DFT results

orthorhombic SnMgAsP (I2_12_12_1, #24), (110) slab
functional: r2SCAN+rVV10
remark: about 0.3 eV less on a face of like energy
E_vac − E_CBM (semilocal DFT): 4.09 eV
IE (semilocal DFT): 5.48 eV

PbZrO3 (Amm2), (100) surface
functional: r2SCAN+rVV10
E_vac − E_CBM (semilocal DFT): 2.19 eV
IE (semilocal DFT): 5.25 eV

tetragonal Hg2Cd2ZnTe5 (mercury cadmium zinc telluride) (I-4m2, #119), (001) slab
functional: r2SCAN+rVV10
E_vac − E_CBM (semilocal DFT): 4.36 eV
IE (semilocal DFT): 4.92 eV

orthorhombic BiGaTe (bismuth gallium telluride) (Pnma, #62), (001) slab
functional: r2SCAN+rVV10
E_vac − E_CBM (semilocal DFT): 4.20 eV
IE (semilocal DFT): 4.98 eV

monoclinic CdCu2GeSe3S (Cm, #8), (001) slab
functional: r2SCAN
E_vac − E_CBM (semilocal DFT): 4.57 eV
IE (semilocal DFT): 4.89 eV

rhombohedral CaBi2Se4 (calcium bismuth selenide) (R-3m, #166), (0001) slab
functional: r2SCAN+rVV10
E_vac − E_CBM (semilocal DFT): 4.68 eV
IE (semilocal DFT): 5.75 eV

double perovskite YSr2SbO6, (001) slab
functional: r2SCAN
remark: from the mean of two faces 1.2 eV apart; about 1.5 eV more on a face of like energy
E_vac − E_CBM (semilocal DFT): 0.36 eV
IE (semilocal DFT): 5.23 eV

tetragonal KLaZrO4 (potassium lanthanum zirconium oxide) (P4/nmm, #129), (001) slab
functional: r2SCAN+rVV10
E_vac − E_CBM (semilocal DFT): 0.40 eV
IE (semilocal DFT): 4.27 eV

orthorhombic CdIO3F (P2_12_12_1, #19), (110) slab
functional: r2SCAN
E_vac − E_CBM (semilocal DFT): 2.99 eV
IE (semilocal DFT): 7.43 eV

monoclinic Ca2Zr3O8 (calcium zirconium oxide) (C2/m, #12), (100) slab
functional: r2SCAN
E_vac − E_CBM (semilocal DFT): 0.31 eV
IE (semilocal DFT): 4.64 eV

trigonal Bi2Ge2Te5 (P-3m1, #164), (0001) slab
functional: r2SCAN+rVV10
remark: the crystal distorts in a learned potential
E_vac − E_CBM (semilocal DFT): 4.17 eV
IE (semilocal DFT): 4.53 eV

trigonal InGaSe2 (indium gallium selenide) (P3m1, #156), (0001) slab
functional: r2SCAN+rVV10
remark: from the mean of two unlike faces
E_vac − E_CBM (semilocal DFT): 4.36 eV
IE (semilocal DFT): 5.19 eV